PET-OMAD-S (machine-learned potential) gives the lanthanum lutetium aluminum oxide LaLuAl2O6 (#155) ((0001) in-plane biaxial strain of +3%) a total energy per atom referenced to zero strain of 25.60 meV per atom and a ⟨σ_∥⟩ (tension positive) of 11.87 GPa.

DFT (PBE) predicts that NiZnSn8 (C222) (-0.75% biaxial strain in the (100) plane) has a total energy per atom referenced to zero strain of 0.767 meV per atom and a ⟨σ_∥⟩ (tension positive) of -0.548 GPa.